Calculated properties

Q: What does PBEsol give for a (10$\bar{1}$0) slab of In$_2$Sn$_7$ in #162 (4.9 Å thin film) (remark: doubtful: the cells may differ in a second way, such as a distortion that only some of them made, so their differences needn't come from the stated change)?
A: The work function is 4.15 eV.

Q: What does HISS give for a (110) film of MgF2 (about 10 Å thick)?
A: The calculated band gap is 9.25 eV.

Task: estimate the PBEsol result for a neutral titanium-on-niobium antisite (next to 1 C and 5 N) in Ti$_3$Nb$_2$CN$_4$ in #107 (50 atoms per supercell, pure elements as reference).
Answer: formation energy -1.43 eV

Q: What does TPSS give for Sc$_3$Ti$_3$FeSb$_2$ in #189?
A: The calculated band gap is 0.00 eV.

Task: estimate the PET-OMat-S+D3(BJ) (machine-learned potential) result for BaCuAs in #109.
Answer: shear modulus (Hill average) 33.17 GPa, Young's modulus (Hill average) 82.91 GPa, elastic constant C11 92.27 GPa, elastic constant C12 33.85 GPa, elastic constant C13 32.25 GPa and elastic constant C33 118.6 GPa

Task: estimate the PBEsol result for SrLaAgSTe$_2$ in #63.
Answer: calculated widest gap near the Fermi level 0.873 eV and calculated gap between filled and empty levels 0.873 eV

Q: What does r2SCAN+rVV10 give for a neutral germanium-site vacancy in Sr$_3$Al$_2$SnGe in #44 (35 atoms per supercell, pure elements as reference) (remark: doubtful: it includes the strain energy of another functional's geometry)?
A: The formation energy is 2.82 eV.

Q: What does HSE06 give for ZrPtIn in #216?
A: The density of states within about 0.4 eV of the Fermi level is 1.145 states/eV per atom.

Q: What does TPSSh give for SiSe in #36?
A: The calculated band gap is 1.04 eV.

Q: What does PBEsol give for Ta$_5$WTiC$_7$ in #160?
A: The density of states within about 0.4 eV of the Fermi level is 0.326 states/eV per atom, the shear modulus (Hill average) is 224.3 GPa, the Young's modulus (Hill average) is 550.8 GPa, the elastic constant C11 is 624.6 GPa, the elastic constant C12 is 168.4 GPa and the elastic constant C13 is 219.5 GPa.

Task: estimate the r2SCAN+rVV10 result for Sc4Ru2ZnGa in R-3m.
Answer: density of states within about 0.2 eV of the Fermi level 0.522 states/eV per atom

Task: estimate the r2SCAN result for MoCo2 in P63/mmc.
Answer: elastic constant C33 528.5 GPa, elastic constant C44 107.8 GPa, Poisson's ratio (Hill average) 0.296, longitudinal speed of sound in a polycrystal 6.879 km/s, transverse speed of sound in a polycrystal 3.701 km/s and elastic Debye temperature 542.1 K